First-principles data

formula & symmetry & method & remark & alloy formation enthalpy from the Pm$\bar{3}$m parent compounds PtCu$_3$ and NiCu$_3$ [meV/atom] \\
\hline
Ni3PtCu12 & Im-3m & BEEF-vdW & doubtful: it includes the strain energy of another functional's geometry & 5.394 \\